Experimentally, LaSi (Pnma) has a formation enthalpy of -130 kJ/mol, or -0.65 eV/atom (298 K). DFT (PBE) gives FeB-type LaSi [Pnma] (remark: doubtful: it includes the strain energy of another functional's geometry) a ΔE_f of -0.74 eV/atom.